otherwise H-passivated Ge(001)-2×1 surface, reaction SiH3CH3(g) → SiH2CH3* + H* (dissociative adsorption) at the two atoms of one dimer (bare Ge and bare Ge), 2.56 nm² surface cell
functional: r2SCAN+rVV10
Si-Ge bond length of the newly formed bond in the product: 2.38 angstrom
H-Ge bond length of the newly formed bond in the product: 1.54 angstrom